DFT results

## Bi5Ru2O12 (space group #12), j: 0.9, double counting: following, bands: r2scan, kelvin: 600
r²SCAN+DMFT at 600 K with J = 0.9 eV, paramagnetic, with an assumed rate for phonons results
remark: sensitive to the assumed scattering
DMFT thermopower in the paramagnetic state at 600 K: -64.8 μV/K